First-principles data

tetragonal Zn<sub>4</sub>Pt<sub>2</sub>Rh in I4/mmm, no. 139, aluminum dopant on a zinc site, 25% Al | r2SCAN | lattice parameter a: 5.723 Å | unit-cell edge length c: 6.527 Å | average nearest-neighbor distance at the 12-coordinate dopant site: 2.793 Å | relative change in volume per atom: 0.273 %
orthorhombic AgCNS, gold dopant on a silver site, 1 in 8 | r2SCAN | lattice parameter a: 7.097 Å | mean distance between the dopant and the closest atom: 1.989 Å | relative change in volume per atom: -0.702 %
tetragonal Al<sub>2</sub>Cu<sub>2</sub>Pd<sub>2</sub>TiZr in P-4m2, no. 115, scandium dopant on a titanium site, 1 in 4 | r2SCAN | lattice parameter a: 4.391 Å | unit-cell edge length c: 6.300 Å | average nearest-neighbor distance at the 8-coordinate dopant site: 2.735 Å | relative change in volume per atom: 1.007 %
monoclinic SnCdAg<sub>2</sub>S<sub>3</sub>Se in Cm, no. 8 | HSE06 | lattice parameter a: 8.265 Å | b-axis lattice constant: 8.162 Å | unit-cell edge length c: 7.324 Å | calculated density: 5.050 g/cc | mean nearest-neighbour distance: 2.485 Å | β (conventional cell): 124.1 deg
Ba6PdN in R-3 | r2SCAN | lattice parameter a: 7.557 Å | unit-cell edge length c: 21.62 Å
cubic AlPtNb<sub>6</sub> in Pm-3, no. 200, zinc dopant on an aluminum site, 1 in 4 | r2SCAN | lattice parameter a: 5.172 Å | average nearest-neighbor distance at the 12-coordinate dopant site: 2.924 Å | relative change in volume per atom: -0.161 %
HfS3SeTa, Fe_{Ta} center in a sheet, on 1 of 6 sublattice sites | r2SCAN | lattice parameter a: 3.532 Å | b-axis lattice constant: 6.153 Å | geometric thickness (center to center of the outermost atoms): 3.213 Å | average nearest-neighbor distance at the 6-coordinate dopant site: 2.433 Å | per-atom area change ΔA/A<sub>0</sub>: 0.292 %
trigonal Zn<sub>5</sub>Cd<sub>3</sub>S<sub>6</sub>Te<sub>2</sub> in P3m1, no. 156, iodine dopant on a sulfur site (site 2 of 6), 1 in 18 | r2SCAN | lattice parameter a: 4.094 Å | unit-cell edge length c: 27.02 Å | average nearest-neighbor distance at the 4-coordinate dopant site: 2.996 Å | relative change in volume per atom: 2.526 %
cubic AuTi<sub>3</sub>H<sub>3</sub> in Pm-3n, no. 223, antimony dopant on a gold site, 1 in 4 | r2SCAN | lattice parameter a: 5.293 Å | average nearest-neighbor distance at the 24-coordinate dopant site: 2.961 Å | relative change in volume per atom: 1.391 %
monoclinic mercury sulfide in C2, no. 5 | rVV10 | lattice parameter a: 7.339 Å | b-axis lattice constant: 4.236 Å | unit-cell edge length c: 9.676 Å | calculated density: 7.706 g/cc | mean nearest-neighbour distance: 2.432 Å | mean nearest-neighbour (NN) distance of mercury for a coordination number of 2: 2.432 Å; vs lab value: HgS (phase not stated): density = 7.73 g/cm³
hexagonal Co<sub>3</sub>RuLa<sub>2</sub> in P6<sub>3</sub>/mmc, no. 194 | PBEsol | lattice parameter a: 5.137 Å | unit-cell edge length c: 8.410 Å | calculated density: 9.601 g/cc | mean nearest-neighbour distance: 2.684 Å | smallest interatomic separation: 2.523 Å
tetragonal Al<sub>2</sub>Ga<sub>4</sub>P<sub>3</sub>As<sub>3</sub> in P-4m2, no. 115, selenium dopant on a phosphorus site (next to 4 Ga), 16.7% Se | r2SCAN | lattice parameter a: 3.970 Å | unit-cell edge length c: 16.69 Å | average nearest-neighbor distance at the 4-coordinate dopant site: 2.538 Å | relative change in volume per atom: 1.742 %
cubic HfScBa<sub>2</sub>O<sub>6</sub> in Fm-3m, no. 225 | r2SCAN | lattice parameter a: 8.358 Å
monoclinic Sn<sub>2</sub>Cu<sub>2</sub>Au<sub>3</sub>Ag in Pm, no. 6 | r2SCAN | lattice parameter a: 5.470 Å | b-axis lattice constant: 4.149 Å | unit-cell edge length c: 6.522 Å
Sr2TiRuO6 in Fm-3m | r2SCAN | lattice parameter a: 7.831 Å | calculated density: 5.811 g/cc | mean nearest-neighbour distance: 2.113 Å | mean nearest-neighbour (NN) distance of strontium for a coordination number of 12: 2.769 Å
Cu3SbS4 in P-43m, As substituting for S, 12.5% As | r2SCAN | lattice parameter a: 5.395 Å | average nearest-neighbor distance at the 4-coordinate dopant site: 2.406 Å | relative change in volume per atom: 1.316 %